Calculated properties

Ru(CH2CHCHCH2)(PhEt) adsorbed on Ru(0001) precovered with 3.8 NH per nm², 1.59 nm² cell, PhEt: ethylbenzene by rev-vdW-DF2 => shortest Ru_ads–Ru_surf distance 2.51 Å, closest C(ads)–Ru(surf) contact 2.19 Å, maximum Ru–C bond distance in the adsorbate 2.25 Å, maximum C–C bond distance in the adsorbate 1.52 Å